formula; space group; case; theory; result; measured
Mo3VS8; Imm2; W substituting for Mo (site 2 of 2), 1 in 6; PBE+D3(BJ); "lattice constant a 3.149 Å; lattice parameter b 23.76 Å; c 5.459 Å; mean distance between the dopant and its 6 nearest neighbours 2.388 Å; atomic volume change ΔΩ/Ω_0 0.218 %"; -
Co2NiSi6; P-3m1, trigonal; As incorporated on the Si sublattice (next to 4 Co), 1 out of 24; PBE; "lattice constant a 3.820 Å; c 9.306 Å; mean distance between the dopant and its 4 nearest neighbours 2.352 Å; atomic volume change ΔΩ/Ω_0 0.995 %"; -
thortveitite-type O7Sc2Si2; -; In incorporated on the Sc sublattice, 1 out of 6; PBE; "lattice constant a 6.586 Å; lattice parameter b 8.617 Å; c 4.742 Å; mean distance between the dopant and its 6 nearest neighbours 2.207 Å; atomic volume change ΔΩ/Ω_0 0.868 %"; -
hexagonal NbSi2; -; -; r2SCAN; "lattice constant a 4.793 Å; c 6.576 Å"; a = 4.797, c = 6.592 Å (CrSi2 type)